Calculated properties

Nb8Mo6FeNi (space group Fmmm) by MACE-MPA-0 (machine-learned potential) => heat of formation -0.1 eV per atom
AgGeInS4 (space group I-4, tetragonal), Cl_S defect, site fraction 1/20 by r2SCAN+D3(BJ)-ATM (remark: doubtful: it includes the strain energy of another functional's geometry) => substitution energy E_sub 0.4 eV
Al2PtSiSr (100) surface (space group I4mm, tetragonal), 6.3-Å-thick slab by HSE06 => work function Φ 3.9 eV
ordered SnS0.75Se1.25 (space group P3m1, trigonal), As_Se defect (site 2 of 5), site fraction 1/15 by optB88-vdW (remark: doubtful: it includes the strain energy of another functional's geometry) => substitution energy E_sub 1.5 eV